Simulation summary

V₂Ir₃Pt [Cmmm] by r²SCAN -> enthalpy of formation -0.52 eV atom⁻¹
Cs₃PoF₈ [I4̄2m] by r²SCAN -> computed SOC-corrected band gap 0.00 eV